Simulation summary

anatase titanium dioxide, Au interstitial / HSE (remark: a lower state may be missing; spin-orbit coupling matters here, and is left out; less sure for a partly filled d or f shell; the host's gap is unsure; this method missed its lab check) / transition level above valence band (+3/+1) 2.60 eV / transition level below conduction band (+3/+1) 1.08 eV
silicon, complex formed by a Cu interstitial and C at a substitutional site, total magnetization (μB): 0 for q = +1, 1 for q = 0 / HISS (remark: one charge is never the lowest (negative U); the pair isn't bound at some charges; this method missed its lab check) / transition level above valence band (+1/0) 1.29 eV / transition level below conduction band (+1/0) 0.13 eV
CuAu-I Ga0.5Al0.5As, Zr substitutional on Ga, ordered alloy / r2SCAN with HSE06 band edges (remark: less sure for a partly filled d or f shell; this method missed its lab check) / transition level above valence band (+1/0) 1.23 eV / transition level below conduction band (+1/0) 0.61 eV
ordered In0.75Al0.25As (space group P-43m), Ta substitutional on Al, ordered alloy / HSE (remark: spin-orbit coupling matters here, and is left out; less sure for a partly filled d or f shell) / transition level above valence band (+2/+1) 0.47 eV / transition level below conduction band (+2/+1) 0.57 eV / transition level above valence band (+1/0) 0.82 eV / transition level below conduction band (+1/0) 0.21 eV
intralayer interstitial Se_i in unsupported monolayer GaSe / r2SCAN+rVV10 (remark: such values missed their lab check) / transition level above valence band (0/-1) 2.64 eV / transition level below conduction band (0/-1) -0.05 eV / transition level relative to the vacuum level (0/-1) -3.44 eV / transition level above valence band (-1/-2) 2.81 eV / transition level below conduction band (-1/-2) -0.22 eV / transition level relative to the vacuum level (-1/-2) -3.27 eV
4H-SiC (space group P63mc), interstitial Cr / G0W0 from r2SCAN + r2SCAN relaxation energies (remark: a lower state may be missing; less sure for a partly filled d or f shell; the host's gap may be too narrow; not converged with the cell's size; not checked against measurements) / transition level above valence band (+1/0) 2.45 eV
ordered Ga0.125Al0.875N (space group Cm), Mg interstitial, ordered alloy / HSE (remark: a lower state may be missing; the carriers may be the host's own; the host's gap may be too narrow; this method missed its lab check) / transition level above valence band (+2/0) 4.32 eV / transition level below conduction band (+2/0) 0.91 eV
θ-alumina, oxygen divacancy, energetically preferred configuration in each charge state / DD-r2SCAN (remark: its two charges lie on unlike sites or axes; not checked against measurements) / transition level above valence band (+2/0) 4.61 eV / pressure coefficient of the transition level's height above the valence band (+2/0) -17 meV/GPa / pressure coefficient of the transition level's depth below the conduction band (+2/0) 62 meV/GPa
Zr_N in free-standing monolayer β-ZrNCl / dielectric-dependent range-separated hybrid r2SCAN (remark: an unsure charge correction; such values missed their lab check) / transition level above valence band (-1/-2) 4.02 eV / transition level below conduction band (-1/-2) -0.14 eV / transition level relative to the vacuum level (-1/-2) -3.95 eV
gallium nitride, Mn substitutional on Ga, energetically preferred configuration in each charge state / r²SCAN (remark: not checked against measurements) / transition level above valence band (0/-1) 1.44 eV / pressure coefficient of the transition level's height above the valence band (0/-1) 17 meV/GPa / pressure coefficient of the transition level's depth below the conduction band (0/-1) 19 meV/GPa; vs expt.: GaN (P63mc): defect level above the valence band = 1.8 eV (for Mn, acceptor ionization energy)
H adatom on free-standing monolayer GaTe / HSE (remark: the same atoms are lower as another defect; such values missed their lab check) / transition level above valence band (+1/0) 1.40 eV / transition level below conduction band (+1/0) 0.77 eV / transition level relative to the vacuum level (+1/0) -4.33 eV / transition level above valence band (0/-1) 1.72 eV / transition level below conduction band (0/-1) 0.45 eV / transition level relative to the vacuum level (0/-1) -4.01 eV
baddeleyite (zirconia), Si interstitial / r2SCAN with HSE06 band edges (remark: a lower state may be missing; an unsure finite-size correction; the host's gap may be too narrow) / transition level above valence band (+4/+2) 3.42 eV / transition level below conduction band (+4/+2) 1.79 eV
interstitial of S within the atomic layer of unsupported monolayer 2H-MoSSe (Janus) / r2SCAN+rVV10 (remark: the same atoms are lower as another defect; such values missed their lab check) / transition level above valence band (+2/+1) -0.37 eV / transition level below conduction band (+2/+1) 2.04 eV / transition level relative to the vacuum level (+2/+1) -6.25 eV / transition level above valence band (+1/0) 0.34 eV / transition level below conduction band (+1/0) 1.33 eV / transition level relative to the vacuum level (+1/0) -5.54 eV
2H-tungsten diselenide (space group P63/mmc), Cl substitutional on Se / HSE (remark: not converged with the cell's size; this method missed its lab check) / transition level above valence band (+1/0) 1.20 eV / transition level below conduction band (+1/0) 0.31 eV
wurtzite beryllium oxide, B interstitial / G0W0 from r2SCAN + r2SCAN relaxation energies (remark: a lower state may be missing; the host's gap may be too narrow; not converged with the cell's size; not checked against measurements) / transition level above valence band (+1/0) 6.38 eV / transition level above valence band (0/-1) 7.69 eV
IGZO (space group P2/m), oxygen–indium divacancy, ordered-cation model, In site coordinated by 6 O at 2.19 Å on average and O site by 3 In and 1 Zn at 2.12 Å on average, total magnetization 2 μB (q = +1) and 1 μB (q = 0) / HISS (remark: one charge is never the lowest (negative U); this method missed its lab check) / transition level above valence band (+1/0) 1.00 eV / transition level below conduction band (+1/0) 3.04 eV